DFT results

When OsSbS (space group P21/c) (+3% uniaxial strain along [100]) is calculated with DFT (PBEsol), the longest center-to-vertex distance in the Os coordination polyhedron is 2.814 Å and the average lateral strain is -0.654 %.